RPBE on rescaled PBEsol geometries gives adsorbed atomic H on the (111) surface of Co (space group Fm-3m) (unreconstructed, with the B step (close-packed, with a triangular microfacet), on the vicinal (332) surface with terraces 11.3 Å wide, one H per 7.3 Å of step, with H at the step, in an hcp hollow, bonded to 2 Co of the terrace and 1 Co of the step's edge) a magnetic moment on the H atom of 0.0 μB.